Simulation summary

In2GaAlN4 (P3m1), neutral Ga-on-In antisite (site 2 of 2), 32-atom cell
functional: PBEsol
mean outward relaxation of the nearest neighbours around the defect: -0.145 angstrom
displacement d_max of the most displaced host atom: 0.165 angstrom

Ca1 Ir3 O8 Sr1 (R3m, #160), neutral iridium-site vacancy, supercell size: 26 atoms
functional: PBEsol
mean outward relaxation of the nearest neighbours around the defect: 0.275 angstrom
displacement d_max of the most displaced host atom: 0.395 angstrom

GeSi5N8 (Pm), neutral N vacancy (site 3 of 8), 28-atom cell
functional: PBE
mean outward relaxation of the nearest neighbours around the defect: -0.097 angstrom
displacement d_max of the most displaced host atom: 0.200 angstrom

ordered In2S2.5Se0.5 (C2, #5), neutral selenium-on-sulfur antisite (site 1 of 3), supercell size: 40 atoms
functional: r²SCAN
mean outward relaxation of the nearest neighbours around the defect: 0.068 angstrom
displacement d_max of the most displaced host atom: 0.109 angstrom

Si4 Ta1 Ti1 (F222, #22), neutral titanium-site vacancy, supercell size: 36 atoms
functional: PBEsol
mean outward relaxation of the nearest neighbours around the defect: -0.027 angstrom
displacement d_max of the most displaced host atom: 0.137 angstrom

InGaCdO4 (R3m), neutral In vacancy, 28-atom cell
functional: PBEsol
mean outward relaxation of the nearest neighbours around the defect: 0.223 angstrom
displacement d_max of the most displaced host atom: 0.323 angstrom

ordered Sn0.5Ge0.5 (P3m1, #156), neutral tin-site vacancy (site 1 of 4), supercell size: 32 atoms
functional: LDA
mean outward relaxation of the nearest neighbours around the defect: -0.369 angstrom
displacement d_max of the most displaced host atom: 0.388 angstrom

HfZrTiN3 (Imm2), neutral Hf vacancy, 30-atom cell
functional: PBE
mean outward relaxation of the nearest neighbours around the defect: 0.090 angstrom
displacement d_max of the most displaced host atom: 0.178 angstrom

Mg2ZnO3 (Immm), neutral Mg vacancy, 30-atom cell
functional: PBE
mean outward relaxation of the nearest neighbours around the defect: 0.160 angstrom
displacement d_max of the most displaced host atom: 0.200 angstrom

Ti2AgIn (P4mm), neutral Ag-on-In antisite, 32-atom cell
functional: LDA
mean outward relaxation of the nearest neighbours around the defect: -0.031 angstrom
displacement d_max of the most displaced host atom: 0.151 angstrom

ordered InP0.5Sb0.5 (P3m1, #156), neutral indium-on-antimony antisite (site 2 of 2), supercell size: 32 atoms
functional: r²SCAN
mean outward relaxation of the nearest neighbours around the defect: -0.031 angstrom
displacement d_max of the most displaced host atom: 0.121 angstrom

Ge3Si3N8 (R3), neutral Ge vacancy, 28-atom cell
functional: PBEsol
mean outward relaxation of the nearest neighbours around the defect: 0.001 angstrom
displacement d_max of the most displaced host atom: 0.124 angstrom

As1 I1 Mo1 (P63mc, #186), neutral iodine-on-molybdenum antisite, supercell size: 24 atoms
functional: rev-vdW-DF2
mean outward relaxation of the nearest neighbours around the defect: 0.301 angstrom
displacement d_max of the most displaced host atom: 0.979 angstrom

Pt3 S2 Se4 (C2/m, #12), neutral sulfur-site vacancy, supercell size: 27 atoms
functional: PBEsol
mean outward relaxation of the nearest neighbours around the defect: 0.020 angstrom
displacement d_max of the most displaced host atom: 0.116 angstrom

Nb1 P1 Si1 (P4/nmm, #129), neutral silicon-site vacancy, supercell size: 24 atoms
functional: PBEsol
mean outward relaxation of the nearest neighbours around the defect: -0.040 angstrom
displacement d_max of the most displaced host atom: 0.114 angstrom

tetragonal Sr2ZnMoO6, neutral oxygen-site vacancy (6-fold site), supercell size: 30 atoms
functional: r²SCAN
mean outward relaxation of the nearest neighbours around the defect: 0.063 angstrom
displacement d_max of the most displaced host atom: 0.304 angstrom